{"compound": "InGaZnO4 (amorphous, low density, 5.53 g/cm³)", "system": "Ga atom (bonded to 4 O; 3.19 Å from the defect) at an O vacancy holding one H (charge -1; as H on metal; the missing O was bonded to 2 In and 1 Ga; nearest metals In at 1.4 Å, In at 2.1 Å, Ga at 2.7 Å, Ga at 3.2 Å and Zn at 3.2 Å)", "method": "r2SCAN", "remark": "such values missed their lab check; a learned potential made the glass; it may ionize in a larger cell; metals trap two of the electrons, and in HSE06 such forms are almost never as stable as charge +1", "C_Q(⁷¹Ga) [MHz]": -11.1, "asymmetry parameter η of the electric field gradient tensor": 0.64}